Simulation summary

LaY2HfN4 (space group P2/m, monoclinic) / r²SCAN / ρλ product along the least favorable axis 21.6 ×10⁻¹⁶ Ω m²